DFT results

gaseous YH(NEtMe)2⁺, doublet, rearranged, cation of: bis(ethylmethylamido)hydridoyttrium by ωB97X-D3(BJ) => Hirshfeld charge on Y 0.73 e, Y Hirshfeld spin population 0.03